Computed values

## Pb$_2$SeTe (Pm), -3% biaxial strain parallel to (010)
DFT-PBE results
volume: 31.6 Å³/atom

## rock-salt HfN (Fm-3m)
DFT-PBEsol results
density of states within about 0.2 eV of the Fermi energy: 0.312 states/eV per atom
average v$_F$: 10.72 10⁵ m/s